At the transition-state theory on r2SCAN-D4//PBE0-D3(BJ) level, the gas-phase reaction ZrCl3(OtBu) → ZrCl3(OH) + Me2C=CH2 (remark: not checked against measurements) shows a log10 of the high-pressure-limit unimolecular rate constant k∞ in s⁻¹ at 300 °C of -2.3 and a log10 of the high-pressure-limit unimolecular rate constant k∞ in s⁻¹ at 400 °C of 0.2.
According to transition-state theory on CCSD(T)//PBE0-D3(BJ), the gas-phase reaction IrHBr2 → IrBr + HBr (remark: not checked against measurements; the saddle lies below the separated products; spin-orbit coupling is treated only roughly; the program warned about an electronic state) has a log10 of the high-pressure-limit unimolecular rate constant k∞ in s⁻¹ at 200 °C of -11.5, a log10 of the high-pressure-limit unimolecular rate constant k∞ in s⁻¹ at 300 °C of -6.7 and a log10 of the high-pressure-limit unimolecular rate constant k∞ in s⁻¹ at 400 °C of -3.2.
According to transition-state theory on r2SCAN-D4//PBE0-D3(BJ), the gas-phase reaction In(NMe2)3 → InH(NMe2)2 + MeN=CH2 (remark: not checked against measurements) has a log10 of the high-pressure-limit unimolecular rate constant k∞ in s⁻¹ at 200 °C of -2.4, a log10 of the high-pressure-limit unimolecular rate constant k∞ in s⁻¹ at 300 °C of 0.4 and a log10 of the high-pressure-limit unimolecular rate constant k∞ in s⁻¹ at 400 °C of 2.4.